Computed values

Al1 Cd4 In1 Si2 Sr2 [#5] (at 0.5 GPa) was studied in PET-OMAD-S (machine-learned potential), where its lowest zone-center optical phonon frequency (negative if imaginary) equals 50.45 cm^-1.